- AlGaIn₅AsSb₆ (space group Cm): r2SCAN calculated density 5.422 g/cc, mean distance to the closest neighbouring atom 2.697 Å, cell length a 32.23 Å, b-axis length 4.504 Å, unit cell dimension c 6.353 Å, β (conventional cell) 101.3 degrees
- Cu₃MgB (space group Amm2): r2SCAN calculated density 6.045 g/cc, mean distance to the closest neighbouring atom 2.134 Å, cell length a 3.406 Å, b-axis length 5.050 Å, unit cell dimension c 7.213 Å, average first-shell bond length around the Cu site 2.090 Å
- Mg₂BaAs₂ (space group I4/mmm): r2SCAN calculated density 4.308 g/cc, mean distance to the closest neighbouring atom 2.853 Å, cell length a 4.334 Å, unit cell dimension c 13.78 Å, average nearest-neighbor distance at the 4-coordinate As site 2.666 Å
- B1 ZrN, uniaxial [001] strain of +2.4%: r2SCAN calculated density 7.135 g/cc, mean distance to the closest neighbouring atom 2.284 Å, shortest center-to-vertex distance in the Zr coordination polyhedron 2.284 Å, d_max from Zr to its first coordination shell 2.348 Å, average transverse strain -0.409 %; vs measured: unstrained ZrN (fcc, Fm-3m): density = 7.09 g/cm³
- MoCrLa₂O₈ (space group C2): PBEsol calculated density 5.777 g/cc, mean distance to the closest neighbouring atom 1.889 Å, cell length a 7.216 Å, b-axis length 11.61 Å, unit cell dimension c 5.092 Å, β (conventional cell) 131.7 degrees
- Zn₂Co₃Hf (space group P4/mmm): PBEsol calculated density 10.73 g/cc, mean distance to the closest neighbouring atom 2.519 Å, cell length a 3.006 Å, unit cell dimension c 8.324 Å, average nearest-neighbor distance at the 8-coordinate Hf site 2.610 Å
- ordered Zn₀.₂₅Cd₀.₇₅Se₀.₂₅Te₀.₇₅ (space group Pmm2): r2SCAN calculated density 5.639 g/cc, mean distance to the closest neighbouring atom 2.714 Å, cell length a 4.464 Å, b-axis length 4.489 Å, unit cell dimension c 12.70 Å, average nearest-neighbor distance at the 4-coordinate Zn site 2.606 Å
- Al₃PtZr₃Ge₂ (space group P6̄2m): PBEsol calculated density 7.430 g/cc, mean distance to the closest neighbouring atom 2.643 Å, cell length a 6.804 Å, unit cell dimension c 3.874 Å, average nearest-neighbor distance at the 9-coordinate Pt site 2.628 Å